Computed values

At the DFT-r2SCAN level, a neutral H_i center in ordered In0.75Ga0.25N (space group I-42m) (32-atom cell, from the pure elements) shows a defect formation energy of 1.1 eV. At the PBEsol+DMFT level, a neutral v_V center in CaV2Ga4 (space group I4/mmm) (28-atom cell) shows a largest lasting moment of a d shell in the paramagnet of 1.554 μB and a largest instantaneous moment of a d shell of 2.424 μB. At the DFT-PBEsol level, Cr12Fe2Ru (space group I4/m) shows a density of states within about 0.4 eV of the Fermi level of 1.119 states/eV per atom, a spin polarisation near the Fermi level of 10.09 %, a largest spin moment on one atom of 1.264 μB and an energy of mixing from Cr4Ru and Cr4Fe in the I4/m structure of 0.944 meV/atom. According to DFT-PBEsol, the (010) surface of Rh6NiAl5 (space group Cmmm) (12.6 Å film) has a work function of 5.0 eV.